First-principles data

Calculations on Sr2YBiO6 [R-3] with r²SCAN yield an yttrium 4d occupation number per atom of 1.3, a centroid of the occupied Y 4d PDOS (E_VBM = 0) of -1.95 eV, a bismuth 6s occupation number per atom of 0.9, a centroid of the occupied Bi 6s PDOS (E_VBM = 0) of -8.00 eV, a bismuth 6p occupation number per atom of 1.1 and a centroid of the occupied Bi 6p PDOS (E_VBM = 0) of -3.44 eV.
With r²SCAN, we obtain for Y2Ag3Sn [Fmmm] a calculated SOC-corrected band gap of 0.00 eV.
With r²SCAN, we obtain for Pt6In5B2 [P-62m] a volume-specific absorption cross-section σ_abs/V of a small sphere in H₂O (400–700 nm) of 12 μm²/μm³ and a volume-specific absorption cross-section σ_abs/V of a small sphere in H₂O (700–1350 nm) of 6.8 μm²/μm³.
Calculations on In2Ga7Sn [Cmmm] with r²SCAN yield a gallium 4p occupation number per atom of 1.9, an EF-referenced center of mass of the occupied Ga 4p partial DOS of -3.97 eV, a tin 5s occupation number per atom of 1.4, an EF-referenced center of mass of the occupied Sn 5s partial DOS of -6.62 eV, a tin 5p occupation number per atom of 2.3 and an EF-referenced center of mass of the occupied Sn 5p partial DOS of -3.49 eV.